DFT results

1. tetragonal Hf2KLaO6 [No. 123]: PBE calculated energy gap 3.38 eV
2. trigonal AlInSb2 [No. 156], lattice fixed to that of GaAlSb2: PBEsol (remark: without LO-TO splitting) top zone-centre optical mode 338 cm⁻¹
3. hexagonal tungsten mononitride [No. 187], [1-100] axis strained uniaxially by -0.8%: PBE cell parameter a 2.855 Å, c-axis lattice parameter 2.915 Å, crystallographic density D_x 15.89 g/cm3, mean nearest-neighbor separation 2.199 Å, shortest W nearest-neighbour distance 2.199 Å, longest center-to-vertex distance in the W coordination polyhedron 2.205 Å [measured: unstrained WN (hexagonal, P-6m2): density 15940 kg/m³; unstrained WN (simple hexagonal, P-6m2): a = 2.893, c = 2.826 Å (298 K)]
4. HfSi3C4 [P3m1], at 1.5 GPa: SevenNet-l3i5 (machine-learned potential) cell volume per atom 11.8 Å³ per atom
5. cubic Pb4SeTe3 [No. 221], [110] axis strained uniaxially by +1%: PBEsol cell volume per atom 32.1 Å³ per atom
6. In3P2As [I-4m2]: PBEsol cell volume per atom 26.3 Å³ per atom
7. Cu2S [Cmcm]: PBEsol+U VRH shear modulus G 20.77 GPa, polycrystalline Young's modulus (Hill) 55.05 GPa, Poisson's ratio (Voigt–Reuss–Hill average) 0.326, longitudinal acoustic velocity (polycrystalline average) 3.818 km/s, polycrystalline shear wave velocity 1.942 km/s
8. ZrHfSe4 [P4/mmm]: PBEsol heat of formation -1.00 eV/atom